Computed values

OH-terminated m-ZrO2(-111) (4.5 bridging OH nm⁻²), surface Zr atom (bonded to 6 O, and to N of the adsorbate; 1.5 Å below the adsorbate-free surface's top heavy atom; one of 2 alike) beside the adsorbed product of the step O-H* + Hf(NMe2)4 → O-Hf(NMe2)3* + HNMe2, adsorbed at an areal density of 0.75/nm²; r2SCAN ΔSCF on r2SCAN+rVV10 geometries (remark: its lab check passed, but had no case like this; its calibration, in a metal, may not carry over; the product may have lower forms; less sure for a transition metal in a compound); core-level Zr 3d5/2 binding energy (from the vacuum level of the adsorbate-free surface, calibrated to one measured line): 186.03 eV